Simulation summary

| compound | system | theory | remark | soft-mode frequency along a [cm-1] | soft-mode frequency along b [cm-1] | soft-mode frequency along c [cm-1] | soft-mode share of the ionic permittivity along a | soft-mode share of the ionic permittivity along b | soft-mode share of the ionic permittivity along c |
|---|---|---|---|---|---|---|---|---|---|
| (001)-oriented BaTiO3/BaZrO3 perovskite superlattice | 1 and 1 cation planes in turn, stress-free, space group Amm2, pseudocubic axes a ≤ b | r²SCAN+rVV10 | this method missed its lab check; the cell is polar, so this may be a frozen ferroelectric's response | 133 | 133 | 139 | 0.15 | 0.15 | 0.35 |